Simulation summary

compound  space group  theory  energy of mixing from NaSrAs and NaBaAs in the F-43m structure [meV/atom]
cubic Na4BaSr3As4  P-43m  CAM-B3LYP  5.899